## PdRaO₂ (space group Cmcm), Sr_Ra defect, with 25% strontium
CAM-B3LYP+SOC results
remark: doubtful: the step to a band edge, which was taken from another method's bands, may not hold here
calculated widest band gap in the vicinity of the Fermi level: 5.890 eV
calculated E_LUMO − E_HOMO: 5.890 eV

## Ta₃Ti₃Ge₄ (space group Amm2)
DFT-r2SCAN results
a: 3.499 Å
unit-cell parameter b: 9.568 Å
lattice parameter c: 9.646 Å
density: 10.05 g/cm3
mean nearest-neighbour distance: 2.574 Å
average distance from Ta to its 4 nearest neighbors: 2.667 Å

## Cs2TaI6 (space group Fm-3m)
DFT (LDA) results
remark: doubtful: it includes the strain energy of another functional's geometry
formation enthalpy: -1.27 eV/atom

## MgTe (space group Pmmn), (010) surface, 7.0 Å film
SCAN+rVV10 results
calculated energy band gap: 2.62 eV
expt.: bulk MgTe (zincblende, F-43m): band gap 3.4 eV (direct, low temperature)

## FeB-type TiSi (space group Pnma), Pt substituting for Si, 1 in 16
DFT-PBEsol results
mean density of states in a window of roughly ±0.4 eV centred on EF: 0.513 states/eV per atom

## PuI3 (space group Cmcm)
r2SCAN+D3(BJ) results
calculated energy band gap: 0.23 eV

## CoNb₃ (space group Pm3̄n), neutral V_Co defect, Nb-rich case, periodic cell with 32 atoms
r2SCAN+SOC results
energy of formation: 3.34 eV

## Ti4PtZn (space group P4/mmm), (101) surface, 8.9 Å film
r2SCAN+SOC results
surface energy: 2.21 J/m^2

## HfS (space group I4₁md), (100) facet, t_film = 11.8 Å
DFT (LDA) results
remark: doubtful: it includes the strain energy of another functional's geometry
surface energy: 2.01 J/m^2

## PbGaIO₆ (space group P312), (112̄0) facet, t_film = 10.3 Å
r2SCAN+rVV10 results
ionization energy: 7.50 eV

## NiBaGe (space group Pnma), (010) facet, t_film = 4.2 Å
SevenNet-0 (machine-learned potential) results
surface energy: 0.83 J/m^2

## Zn₂MgS₂Se (space group Cm), neutral V_Zn defect (next to 2 S and 2 Se), 36-atom supercell
DFT-HSE06 results
calculated widest band gap in the vicinity of the Fermi level: 2.352 eV
calculated E_LUMO − E_HOMO: 0.157 eV
net spin magnetization integrated over the cell: 2 μ_B
maximum atom-resolved spin moment: 0.448 μ_B

## AlGaAsSb (space group R3m), (112̄0) facet, t_film = 4.2 Å
r2SCAN+D4 results
surface energy: 0.60 J/m^2

## ScNa₂SbSe₂S₂ (space group P2/m)
DFT-PBEsol results
hole eff. mass (directional harmonic avg.): 0.336 m_e
isotropic shear modulus μ (Hill approximation): 28.71 GPa
aggregate Young's modulus Y (VRH): 71.30 GPa
highest Γ-point phonon frequency of the simulation cell: 268.9 cm-1
mixing energy relative to Na₂ScSbSe₄ and Na₂ScSbS₄ in the P2/m structure: 14.60 meV/atom
Poisson's ratio (Hill): 0.242

## ordered Si₀.₅Sn₀.₅ (space group P3̄m1), (101̄0) facet, 3.7 Å thick hydrogen-passivated film
DFT (LDA) results
ionization energy: 4.97 eV

## Ga₅In₂P₃Sb₄ (space group P1)
DFT-r2SCAN results
a: 4.224 Å
unit-cell parameter b: 4.225 Å
lattice parameter c: 24.26 Å

## VS₂ (space group Cmce), 2D sheet, thickness of 2 layers
r2SCAN+D3(BJ) results
CBM depth below vacuum: 5.84 eV

## SnCd₂Pb₂Se₅ (space group R3̄m), (100) facet, t_film = 10.7 Å
DFT-PBEsol results
surface energy: 0.56 J/m^2

## Ca₈As₄BrClI₂ (space group P2/m)
DFT-r2SCAN results
hole eff. mass (directional harmonic avg.): 0.653 m_e
mixing energy relative to Ca₄As₂BrI and Ca₄As₂ClI in the R3̄m structure: 1.314 meV/atom

## Sn₂BaGe₂ (space group I4/mmm), Sr_Ba defect, 1-in-5 replacement
DFT-PBEsol results
substitutional energy: 0.50 eV

## Ni₁₂Co₃Fe (space group Amm2)
DFT-HSE06 results
remark: doubtful: the run may have ended in a false, metastable or unconverged electronic or spin state
magnetic moment: 1.16 μ_B/atom

## Al₂GaV₅ (space group I4/mmm), (100) facet, t_film = 5.5 Å
HISS results
remark: doubtful: it includes the strain energy of another functional's geometry
surface energy: 2.27 J/m^2

## Z phase (CrTaN), (101) facet, t_film = 11.1 Å
DFT-PBEsol results
mean density of states in a window of roughly ±0.2 eV centred on EF: 0.530 states/eV per atom

## Zn₄CsP₃ (space group P4/mmm), Ba_Cs defect, 1-in-4 replacement
vdW-DF3-opt1 results
remark: doubtful: it includes the strain energy of another functional's geometry
substitutional energy: -0.82 eV